First-principles data

Q: What does HSE06-D3(BJ)//r²SCAN+rVV10 give for the reaction Hf* + 4 F* + CH3COOH(g) → Hf vacancy + HfF3(CH3COO)(g) + HF(g) at a top Hf atom (originally bonded to already come out onto the surface, 6.3 Å from its site, and has 6 F) on HfO$_{2}$($\bar{1}$11) (monoclinic, fluorinated surface, 18.3 F/nm²) (rebuilt surface, 1.31 nm² simulation cell) (remark: r2SCAN+rVV10 missed its lab check on which materials etch; the surface has many rebuilt forms, and lower ones may exist; the surface is metastable, as it has a lower form)?
A: The overall reaction energy, normalised to the number of atoms removed is 2.71 eV.

Task: estimate the PBE0-D3(BJ)//ωB97X-D3(BJ) result for dissociative electron ionisation of an isolated AsH$_{2}$(OH) molecule giving neutral AsH(OH), H⁺ and 2 outgoing electrons (remark: not checked against measurements).
Answer: thermodynamic threshold energy at 0 K 16.46 eV

Task: estimate the DFT (r2SCAN) result for an O vacancy (charge +1; the missing O was bonded to 1 Ga and 2 Zn; nearest metals Ga at 1.8 Å, Zn at 2.0 Å, Zn at 2.2 Å, In at 2.9 Å and Ga at 3.4 Å) in amorphous 5:1:3 indium-gallium-zinc oxide (remark: not checked against measurements; a learned potential made the glass; this form is never the stable one in HSE06).
Answer: second-moment width √M$_{2}$ of the full In, Ga and H ESR hyperfine envelope 37.2 mT, standard deviation σ of the entire In, Ga and H hyperfine pattern in ESR after removing the nucleus with the largest contribution 8.8 mT and spin participation ratio (as a fraction of a cell of about 170 atoms) 0.066

Task: estimate the PBE0-D3(BJ) result for the gas-phase reaction InHF2 → InF2 + H.
Answer: In-H bond distance to the departing ligand in the reactant complex 1.682 angstrom, total Wiberg-Mayer bond index to the leaving ligand 0.91, relaxed force constant of the bond that breaks 217 N/m, Bader fragment charge of the leaving ligand before dissociation -0.24 e and unrelaxed electronic dissociation energy 290 kJ mol⁻¹

Q: What does DFT (r2SCAN) give for the recoil ejection of OH from the surface of hydroxylated α-Al2O3(0001), with 15.3 bridging OH per nm² (whole OH group kicked along the outward surface normal, 2 O–Al bonds to the surface, group's O atom 0.86 Å below the topmost atom, 1.37 nm² cell, 0 K) (remark: not checked against measurements)?
A: The rigid separation energy of neutral OH from the surface (no atoms relaxed) is 6.75 eV.

Q: What does PBEsol on r²SCAN geometries give for Al on Zr's site in amorphous Ni50Zr50 (mean over sites) (remark: not checked against measurements; a learned potential made the glass; only 2 sites gave a value)?
A: The E$_{f}$ of the substitutional defect relative to bulk Al and bulk Zr is -0.62 eV.

Q: What does r²SCAN+rVV10 give for the band of the Si-H stretch of SiH bonded to three Si (4 modes per cell) at the reacting site before the step Si-H* + RuCp2 → Si-Ru(C5H5)* + CpH on (2×1)-reconstructed Si(100) surface with each dimer atom capped by a single H (computational cell 1.2 nm² in area)?
A: The intensity-weighted band center in the harmonic approximation is 2157 1/cm, the anharmonicity-corrected wavenumber (Morse model) is 2076 1/cm and the harmonic frequency of the deuterated isotopologue (D replacing H) is 1552 1/cm.

Q: What does DFT (r2SCAN) give for an In atom (with a share of the trapped electrons; neighbours O at 2.17, 2.19, 2.20 and 2.42 Å; nearest metal Ga at 3.16 Å; 1.92 Å from the defect) at an O vacancy (charge 0; the missing O was bonded to 1 In, 1 Ga and 1 Zn; nearest metals In at 1.9 Å, Zn at 2.0 Å, Ga at 2.0 Å, Zn at 3.2 Å and Zn at 3.3 Å) in amorphous 1:1:4 indium-gallium-zinc oxide (remark: not checked against measurements; a learned potential made the glass; it may ionize in a larger cell; with the core hole its sign may differ)?
A: The In 1s XPS binding energy shift (initial-state approximation) referenced to the mean of all In sites in the defect-free film is 0.13 eV and the initial-state ΔBE(In 1s) vs. the same atom without the defect is 0.10 eV.

Task: estimate the HISS result for V_O near the a-Al$_{2}$O$_{3}$/a-InGaZnO$_{4}$ interface (2.5 Å into the amorphous InGaZnO4 from interface 2, total charge +1, reaction: H in the O vacancy → the vacancy + H on a nearby anion) (remark: one path at one site in one model; a doubtful saddle; an end point may not be fully relaxed; may include a change elsewhere in the stack; no saddle lies above both ends; more than one step, with one saddle converged; the path dips below its start; not checked against measurements).
Answer: energy barrier from the initial state to the transition state 1.22 eV

Q: What does PBE0-D3(BJ) on r²SCAN+rVV10 geometries give for the reaction Al-O + NH3 → Al-NH2 + H-O of one molecule with one Al-O bond in Zr$_{2}$Al$_{2}$O$_{7}$ glass (at one 1.85 Å bond chosen for a low-energy saddle point, where the Al under attack has 5 O neighbours and the leaving O has 1 Al and 3 Zr, its other bonds lying at 91°, 101° and 110° to this one) (remark: not checked against measurements; a learned potential made the glass; the search is unsure in glasses with a metal)?
A: The reactant complex energy with respect to the isolated molecule and the empty glass is -0.43 eV.

Task: estimate the DFT (r2SCAN) result for Ru (space group P63/mmc) (in biaxial tension in (0001), equal strains in the plane, free along its normal).
Answer: length of the most stretched Ru–Ru bond at 0% biaxial strain 2.704 angstrom, length of the most stretched Ru–Ru bond at 0.8% biaxial strain 2.726 angstrom, length of the most stretched Ru–Ru bond at 2% biaxial strain 2.758 angstrom, length of the most stretched Ru–Ru bond at 4% biaxial strain 2.812 angstrom, length of the most stretched Ru–Ru bond at 6% biaxial strain 2.866 angstrom and length of the most stretched Ru–Ru bond at 8% biaxial strain 2.921 angstrom

Q: What does ωB97M-V//ωB97X-D3(BJ) give for formation of the CF$_{3}$⁻ fragment ion from gas-phase Se(CF$_{3}$)$_{2}$⁻ by neutral loss of Se(CF$_{3}$) (remark: not checked against measurements)?
A: The dissociation energy D_0 is 1.65 eV.